Simulation summary

Q: What does RPBE//rev-vdW-DF2 give for CH3OH adsorbed on the Rh(111) surface precovered with 3.0 × 10^14 CH2CHCH2/cm² (in-plane cell area 1.01 nm²) (remark: the same calculation in rev-vdW-DF2 missed its lab check on clean surfaces)?
A: The adsorption energy (negative values indicate binding) is 0.23 eV.

Q: What does r²SCAN give for substitutional C on the Al site (CAl) in normal spinel magnesium aluminium oxide?
A: The Bader charge on C for defect charge state q = +1 is 2.35 e, the Bader charge on C for defect charge state q = 0 is 1.63 e and the Bader charge on C for defect charge state q = -1 is 1.02 e.

Task: estimate the transition-state theory on HSE06-D3(BJ)//r2SCAN+rVV10 result for the reaction O-H* + HfCp(OMe)3 → O-Hf(OMe)3* + CpH (HfCp(OMe)3 = (cyclopentadienyl)trimethoxohafnium) on amorphous SiO2 with 4.1 OH per nm² (1.45 nm² cell, gas at 10 Pa) (remark: r2SCAN+rVV10 missed its lab check on sticking probabilities; one patch of a glass that a learned potential made; the adsorbed and transition states count from slightly different forms of the surface; the reference surface relaxed to a lower form; the slab has a lower form; with estimated vibrations).
Answer: decadic logarithm of the rate coefficient in s⁻¹ for reaction out of the adsorbed state at 250 °C 0.1

Task: estimate the r²SCAN result for the 24 Zn atoms in amorphous form of InGaZnO4 (pristine, quenched model 3) (remark: such values missed their lab check; a learned potential made the glass).
Answer: mean absolute C_Q(⁶⁷Zn) (all sites) 21.9 MHz, mean absolute ⁶⁷Zn quadrupolar coupling constant C_Q over the 14 sites coordinated by 4 O atoms 19.7 MHz and mean absolute ⁶⁷Zn quadrupolar coupling constant C_Q over the 9 sites coordinated by 5 O atoms 22.1 MHz

Task: estimate the RPBE//r2SCAN+rVV10 result for a full inhibitor layer of CF3COOH (bound by CF3COOH → C2O2F3* + ½ H2) on bare TiN(100) slab (lateral cell area 1.78 nm², 5.6 molecules per square nanometre) (remark: r2SCAN+rVV10 missed its lab check on layers' densities and losses).
Answer: average reaction energy per molecule -1.14 eV and reaction energy for re-adsorption of the most weakly bound molecule -0.12 eV

Task: estimate the a collision-limit estimate on ωB97M(2)//PBE0-D3(BJ) result for the gas-phase reaction CuI → Cu + I (remark: not checked against measurements).
Answer: upper bound on log10(k∞/s⁻¹) at 200 °C -15.9, upper bound on log10(k∞/s⁻¹) at 300 °C -10.6 and upper bound on log10(k∞/s⁻¹) at 400 °C -6.9

Q: What does harmonic transition-state theory on r2SCAN+rVV10//rev-vdW-DF2 give for the reaction Ru(cyclo[CH2CHCHCHCHCH])(PhEt)* → Ru(PhEt)* + cyclo[CH2CHCHCHCHCH]* on Ru(0001) (PhEt: ethylbenzene) (remark: the same calculation in rev-vdW-DF2 missed its lab check on barriers; the saddle has no imaginary mode on a rigid slab; the barrier may be far too high, as the path may not begin at the reactant's lowest pose; DFT didn't follow the whole path)?
A: The log10(kf/s⁻¹) at 200 °C is 0.2, the log10(kf/s⁻¹) at 300 °C is 2.4, the log10(kf/s⁻¹) at 400 °C is 4.0 and the log10 kb (s⁻¹ per site, unit coverages) at 300 °C is -4.0.

Task: estimate the r²SCAN result for an O atom (bonded to 3 In and 1 Zn; 2.58 Å from the defect) at an O vacancy holding one H (charge +1; as H on metal; the missing O was bonded to 1 In, 1 Ga and 1 Zn; nearest metals Zn at 1.8 Å, Ga at 2.0 Å, In at 2.7 Å, Zn at 3.3 Å and Zn at 3.4 Å) in amorphous In-Ga-Zn oxide (In:Ga:Zn = 5:1:6) (remark: such values missed their lab check; a learned potential made the glass).
Answer: electric quadrupole coupling constant C_Q of the O-17 nucleus -1.36 MHz and asymmetry ηQ of the quadrupole coupling tensor 0.78

Q: What does rev-vdW-DF2 give for the dissociation of adsorbed WOCl4 into adsorbed WOCl3 and Cl on W(110) (remark: this method missed its lab check; it probably has a faster way to split; no saddle, as the path falls straight to the products; the top lies below the separated reactants or products)?
A: The maximum energy along the proposed reaction path, relative to the adsorbed reactant is -0.03 eV and the E_max of the proposed path vs. gas-phase reactant is -4.77 eV.

Task: estimate the HSE06 on r2SCAN geometries result for an In atom (bonded to 5 O; 3.98 Å from the defect) at interstitial H (charge -1; as a hydroxyl; nearest metals In at 2.4 Å, In at 2.5 Å, Ga at 2.6 Å, Zn at 2.7 Å and Zn at 2.8 Å) in amorphous In-Ga-Zn-O (In:Ga:Zn = 3:1:2) (remark: such values missed their lab check, which had only other elements; a learned potential made the glass; metals trap two of the electrons, and in HSE06 such forms are almost never as stable as charge +1; the sign means little, as η is near 1).
Answer: indium-115 quadrupolar coupling C_Q 157 MHz

Q: What does harmonic transition-state theory on optB88-vdW//rev-vdW-DF2 give for the elementary step *MoN → *Mo + *N on Mo(110) (remark: the same calculation in rev-vdW-DF2 missed its lab check on barriers)?
A: The log10(kf/s⁻¹) at 200 °C is 7.9, the log10(kf/s⁻¹) at 300 °C is 8.8, the log10(kf/s⁻¹) at 400 °C is 9.4 and the log10 kb (s⁻¹ per site, unit coverages) at 300 °C is 8.5.

Q: What does transition-state theory on optB88-vdW//r2SCAN+rVV10 give for the reaction O-H* + MoO2Cl2 → O-MoO2Cl* + HCl at a full inhibitor layer of 1,2,4-triazole (bound by triazole + OH* → C2H2N3* + H2O; 2.7 per nm²) on a-Al2O3 (7.2 OH/nm²) (1.11 nm² supercell, gas pressure 10 Pa) (remark: not checked against measurements; from a constrained structure, not a true saddle; one patch of a glass that a learned potential made; the slab has a lower form; with estimated vibrations)?
A: The Arrhenius activation energy for reaction from the adsorbed state (400 °C) is 0.98 eV, the decadic logarithm of the rate coefficient in s⁻¹ for reaction out of the adsorbed state at 400 °C is 5.9, the log10(k_rev/s⁻¹) at 400 °C is 10.8 and the decadic logarithm of the reaction probability per incident molecule at 400 °C is -2.3.

Q: What does HSE06 on r2SCAN geometries give for GaN (gallium mononitride) (No. 186) (hexagonal wurtzite, stretched by the same strain along both axes in (0001), thickness unconstrained) (remark: on a coarse k-mesh that may miss the band edges)?
A: The band-gap energy at the highest point of the r2SCAN stress–strain curve is 1.45 eV.

Q: What does PBE0-D3(BJ)/SMD//B3LYP-D4 with no outer waters give for the aqueous conversion of [Co(OH)3(H2O)3] (octahedral, singlet) to [Co(OH)3(H2O)] (tetrahedral, quintet) (atom balance closed with H2O(liq)) (remark: not checked against measurements)?
A: The ΔG°(25 °C) is -51.7 kJ/mol.

Task: estimate the transition-state theory on PBEsol with r2SCAN+rVV10's prefactor result for a lone Sb ad-atom on Ag(111) (remark: the same calculation in r2SCAN+rVV10 missed its lab check on barriers; only a scale, as the barrier is under 3 kT).
Answer: site-to-site jump frequency per path along the easiest direction at 25 °C 9.3e+10 s⁻¹, site-to-site jump frequency per path along the easiest direction at 100 °C 1.7e+11 s⁻¹, site-to-site jump frequency per path along the easiest direction at 250 °C 3.2e+11 s⁻¹ and site-to-site jump frequency per path along the easiest direction at 400 °C 4.6e+11 s⁻¹

Task: estimate the HSE06 result for a Ti vacancy in a stack of amorphous HfO2 between TiN(001) electrodes with 5.2 more O per nm² (in the electrode's outer plane at interface 1, at a site bonded to 5 N + 1 O, 8.6×10¹³ per cm²) (remark: one site in one model; includes another atom's leaving its site; a hybrid's energy for a metal is a doubtful reference; not checked against measurements).
Answer: formation energy at the electrode's Fermi level (against hcp Ti) 4.29 eV

Q: What does RPBE give for Ir(100)?
A: The workfunction is 5.4 eV.

Q: What does LAK + Boltzmann transport with a constant relaxation time give for InLi (No. 227) (DFT-r2SCAN optimised crystal structure) (remark: the same calculation in r2SCAN missed its lab check on Hall coefficients for a constant mean free path; the lattice has imaginary phonons at 295 K in one or more functionals; the mean Hall coefficient's sign depends on the scattering that is assumed)?
A: The low-field ordinary Hall constant at 295 K (positive if hole-like) is 38.5 ×10⁻¹⁰ m³/C.

Task: estimate the r2SCAN+rVV10 result for a free-standing (100) film of 8 cation layers cut from tetragonal (P42/nmc) HfO2 (indexed on a 3.6 × 3.6 × 5.2 Å cell, with 1 H2O taken up on each face per 37 Å² cell) (remark: not checked against measurements; it may have no barrier to the lower form; sensitive to the arrangement of H; only metastable).
Answer: effective coordination number in cation layer 1, counted from the surface with the higher vacuum level 5.7, effective coordination number in cation layer 2, counted from the surface with the higher vacuum level 6.3, effective coordination number in cation layer 3, counted from the surface with the higher vacuum level 7.1, effective coordination number in cation layer 4, counted from the surface with the higher vacuum level 6.8, effective coordination number in cation layer 5, counted from the surface with the higher vacuum level 6.8 and effective coordination number in cation layer 6, counted from the surface with the higher vacuum level 6.5

Task: estimate the optB88-vdW//r2SCAN+rVV10 result for the reaction C7H5O2* + H* → PhCOOH at a full inhibitor layer of benzoic acid (bound by PhCOOH + NH2* → C7H5O2* + NH3; 4.3 per nm²) on amorphous Si3N4 surface with 4.3 NH2 nm⁻² and 4.3 NH nm⁻² (A = 1.16 nm² per cell) (remark: r2SCAN+rVV10 missed its lab check on layers' densities and losses; its edge-sharing tetrahedra may be unusually reactive; one patch of a glass that a learned potential made; the saddle may be that of another motion; the slab has a lower form).
Answer: Ea 2.32 eV

Q: What does harmonic transition-state theory on r2SCAN+rVV10//rev-vdW-DF2 give for the reaction H2* + F* → HF* + H* on Ru/Si-terminated CsCl-type RuSi(110) (remark: the same calculation in rev-vdW-DF2 missed its lab check on barriers)?
A: The log10 of the forward reaction rate per site in s⁻¹ at unit coverages and 200 °C is 2.5, the log10 of the forward reaction rate per site in s⁻¹ at unit coverages and 300 °C is 4.2, the log10 of the forward reaction rate per site in s⁻¹ at unit coverages and 400 °C is 5.5 and the log10 kb (s⁻¹ per site, unit coverages) at 300 °C is 9.8.

Task: estimate the r2SCAN-D4//ωB97X-D3(BJ) result for the gas-phase reaction Hf(CH3O)(MeCp)2(CH3) + SiH3NHSiH3 → Hf(N(SiH3)2)(CH3O)(MeCp)2 + CH4 (second reactant: a molecular model of an imide bridge; surface modeled: silicon nitride) (remark: not checked against measurements).
Answer: enthalpy of reaction at 298 K -127.1 kJ/mol

Q: What does r²SCAN give for substitutional Na on the Zn site (NaZn) in B4 zinc monoxide (defect charge of -1) (remark: such values missed their lab check)?
A: The average initial-state O 1s core-level shift (CLS, binding-energy scale) from pristine bulk for 3 atoms in the shell 2.2 Å from the defect center, lower in value of the shell's 2 environments is -1.23 eV, the initial-state ΔEB(O 1s) w.r.t. perfect crystal (one atom at r = 2.2 Å from defect center, higher-valued of 2 site types at this r) is -1.16 eV and the initial-state shift in O 1s core-electron binding energy (ΔCEBE) from its perfect-crystal value, for a single atom 3.2 Å from the defect center is -0.35 eV.

Q: What does PBEsol give for a 4-atom copper nucleus on the clean distorted cubic TaN(100) surface (lowest-lying isomer found, unreacted with the support) (remark: the same calculation in r2SCAN+rVV10 missed its lab check; a soft, vacancy-free slab, unlike the real crystal)?
A: The Eb/n relative to isolated adatoms (positive = attractive) is 0.73 eV, the energy cost of splitting off one atom as an isolated adatom is 1.04 eV, the E/atom above the bulk metal is 0.95 eV, the binding energy per atom relative to free atoms (positive = bound) is 3.12 eV and the energy to split into supported clusters of 2 and 2 atoms is 1.02 eV.

Q: What does rev-vdW-DF2 give for (CH3)3CNH adsorbed on Hf/N-terminated HfN(100) (remark: the program warned about an electronic state)?
A: The minimum adsorbate–surface N–Hf distance is 2.09 angstrom, the length of the C–C bond in the adsorbed state is 1.54 angstrom and the C–N bond distance in the adsorbate is 1.46 angstrom.

Q: What does HISS give for O_i defect in amorphous In-Ga-Zn oxide, cation ratio In:Ga:Zn = 4:1:1 (remark: a learned potential made the glass; not checked against measurements, and a related check on crystals missed)?
A: The standard deviation of the (0/-2) charge transition level over sites is 0.28 eV and the intersite standard deviation of the height of the (0/-2) level above the top of the valence band is 0.28 eV.

Task: estimate the LAK on r2SCAN geometries result for bulk SiGe (F-43m) in which 1.56% of the silicon sites are occupied by aluminum (impurity density 3.7×10²⁰ cm⁻³) (ordered-alloy model without spin-orbit coupling, periodic arrangement of neutral dopant atoms, undoped bulk r2SCAN cell dimensions) (remark: not checked against measurements).
Answer: doped-to-undoped band velocity ratio at the Fermi surface, corrected for supercell band folding 0.97, unfolded-band spectral weight at kF 92 %, Al contribution to the band at the Fermi level 1.9 % and projected weight of the undoped band on the atom to be replaced, at the Fermi surface 0.6 %

Task: estimate the ωB97X-D3(BJ) result for the transition state of the gas-phase reaction Hf(CH3O)3Cp + Si(OH)(NH2)3 → Hf(OSi(NH2)3)(CH3O)3 + CpH (singlet path; second reactant: a molecular model of a silanol on nitride; surface modeled: silicon nitride) (remark: another of the model's groups binds in the highest saddle, which may lie too low).
Answer: length of the developing hydrogen–carbon bond 1.38 angstrom and Mayer bond order of the forming H-C bond 0.50

Q: What does ωB97X-D3(BJ) give for gaseous TiCl2Br (name: bromodichlorotitanium)?
A: The zero-point energy EZP is 0.096 eV.

Q: What does DD-PBE0 give for chlorine substituting for oxygen in amorphous indium gallium oxide with In:Ga = 1:2 (at an O site originally bonded to Ga at 1.79 Å, Ga at 1.83 Å, Fermi level at the conduction band minimum, against ½Cl2 and ½O2) (remark: a learned potential made the glass; not checked against measurements; one site in one model)?
A: The formation energy at charge +1 is 3.13 eV and the formation energy at charge -1 is 2.59 eV.

Q: What does scalar-relativistic Hartree-Fock give for an isolated B⁰–Al⁰ atom pair (lowest state found, E(AB) − E(A) − E(B)) (remark: not checked against measurements)?
A: The two-body interaction energy at 0.3 Å separation is 751.0 eV, the two-body interaction energy at 0.35 Å separation is 535.9 eV, the two-body interaction energy at 0.4 Å separation is 387.4 eV, the two-body interaction energy at 0.45 Å separation is 284.1 eV, the two-body interaction energy at 0.5 Å separation is 211.6 eV and the two-body interaction energy at 0.6 Å separation is 123.6 eV.

Task: estimate the PBEsol ΔSCF on r2SCAN+rVV10 geometries result for a C atom (in C4H12N2Ti; bonded to 3 H and N; one of 4 alike) of the adsorbed product of the step O-H* + O-Ti(NMe2)3* → (O)2Ti(NMe2)2* + HNMe2 (earlier: Ti(NMe2)4 binds at O-H and loses NMe2 as HNMe2) on hydroxylated anatase TiO2(001), with 4.7 terminal OH per nm² (coverage 0.78 per nm²) (remark: its lab check passed, but had no case like this; the real surface's full reconstruction is left out; the product may have lower forms).
Answer: C 1s core-electron binding energy (CEBE) from the adsorbate-free substrate's vacuum level on a scale anchored to one measured line 290.92 eV